DFT (PBEsol) run on a-SiO₂ terminated by OH at an areal density of 4.1 nm⁻², band of the C-C stretch of CH3 bonded to C (mixed with the rock of CH3 bonded to C; N-C stretch of CH3 bonded to N; the higher in wavenumber of 2 such; one mode per cell) at the reacting site after the step (O)2Hf(NEtMe)2* + H2O → (O)2Hf(NEtMe)(OH)* + HNEtMe (earlier: Hf(NEtMe)4 binds at O-H and loses NEtMe as HNEtMe, then the grafted group loses NEtMe as HNEtMe to another O-H), slab model with a cell area of 1.5 nm² (remark: not checked against measurements; one small patch, and a learned potential made the glass; the product may have lower forms; rough, from few k-points) finished: infrared intensity (per cell, summed over both in-plane directions) = 140 km/mol
rev-vdW-DF2 run on Si(111) slab bearing a single chemisorbed OH on every top-layer atom, band of the Si-O stretch of OH bonded to Si (5 modes per cell) at the reacting site before the step O-H* + SiMe3(NMe2) → O-SiMe3* + HNMe2, slab model with a cell area of 1.2 nm² (remark: not checked against measurements; an idealized termination) finished: infrared intensity (per cell, field normal to the surface) = 190 km/mol